{"compound": "monoclinic CdHgZn2Te2Se2", "space_group": "P2", "method": "AM05", "ΔE_mix vs. P-42m CdHgZn2Se4 and P-42m CdHgZn2Te4 [meV per atom]": 16.95}